DFT results

Compound  System  Functional  Remark  WF of the uncoated surface [eV]
unmodified titanium (0001)  ordered monolayer of the thiol C18H38S (R-SH → RS* + ½ H2, R = octadecyl), 4.49 × 10¹⁴ molecules/cm², 1 per cell  BEEF-vdW on rev-vdW-DF2 geometries  not checked against measurements; r2SCAN+rVV10's magnetism here may be an artefact  4.53
unmodified gold (111)  ordered monolayer of the phosphonic acid C4H11O3P (R-PO(OH)2 → RPO3* + H2, R = butyl), 3.92 × 10¹⁴ molecules/cm², 2 per cell  optB88-vdW on rev-vdW-DF2 geometries  not checked against measurements; noisy by about 0.05 eV; without the herringbone reconstruction  5.51